First-principles data

We ran HSE06+BSE on SrPbZn2O2S2 (space group P3m1) (+2.4% uniaxial strain along [11-20]) and found that its median optical excitation energy is 5.616 eV.
We ran LDA (VWN) on Na2LiFeH6 (space group P-3m1) (spins up-up-down) (remark: doubtful: the smearing may have much effect on the result) and found that its total energy with respect to the ferromagnetically initialised state is 1.057 meV per Fe atom.